Computed values

With r2SCAN on HSE06 geometries, we obtain for Fe on Hf's site in HfSiO4 (I41/amd) (charge -1, spin 5/2, about D2d symmetry, nucleus: O with 1 Si at 1.62 Å, 1 Fe at 2.07 Å and 1 Hf at 2.23 Å, 2.07 Å from the atom with the most spin, mean of 4 alike) (remark: the sign means little, as η is near 1) a quadrupole coupling eQVzz/h of ¹⁷O of 3.00 MHz. With DD-PBE0 on HSE06 geometries, we obtain for the point defect Pt_Zr in monoclinic zirconia (charge +2, spin 1, about C1 symmetry, nucleus: O with 3 Zr at 2.05 to 2.20 Å, 2.76 Å from the atom with the most spin) (remark: a lower, rearranged state exists; the sign means little, as η is near 1) a quadrupole coupling eQVzz/h of ¹⁷O of 1.15 MHz. With HSE06 hybrid DFT, we obtain for the C_O-Sc_Hf associate in m-hafnium oxide (charge +1, spin 1, on the O site with 3 Hf at a mean 2.08 Å, about C1 symmetry, nucleus: O with 4 Hf at 2.11 to 2.26 Å, 2.56 Å from the atom with the most spin) (remark: the ground state is unsure; the sign means little, as η is near 1) a quadrupole coupling eQVzz/h of ¹⁷O of -1.03 MHz and a field-gradient asymmetry η of 0.92. Calculations on the N_O-N_O associate in α-quartz germanium dioxide (charge +1, spin 1/2, about C1 symmetry, nucleus: O with 2 Ge at 1.73 to 1.75 Å, 2.72 Å from the atom with the most spin) with r2SCAN on HSE06 geometries yield a quadrupole coupling eQVzz/h of ¹⁷O of -7.34 MHz and a net spin on the atom (in its Voronoi cell) of 0.014 electrons.